DFT results

## hafnium orthosilicate (I41/amd, tetragonal), Ti dopant on a Hf site adjacent to an Y dopant on a Hf site
DFT-HSE06 results
M_tot (q = +1): 2 μB
M_tot (q = 0): 1 μB
M_tot (q = -1): 0 μB
M_tot (q = -2): 1 μB
M_tot (q = -3): 2 μB

## monoclinic hafnium dioxide (P21/c, monoclinic), Al dopant on a Hf site adjacent to a S dopant on an O site
DFT-HSE06 results
remark: the host may rearrange around Al_Hf–S_O(+5); Al_Hf–S_O(+5) may not be converged; a level of Al_Hf–S_O may be missing
M_tot (q = +5): 0 μB

## cubic yttrium(III) oxide (Ia-3, cubic), Al dopant on an Y site adjacent to the O self-interstitial
DFT-HSE06 results
M_tot (q = +2): 0 μB
M_tot (q = 0): 0 μB
M_tot (q = -2): 0 μB

## silicon-I, substitutional As adjacent to interstitial F
DFT-HSE06 results
M_tot (q = +2): 0 μB
M_tot (q = 0): 0 μB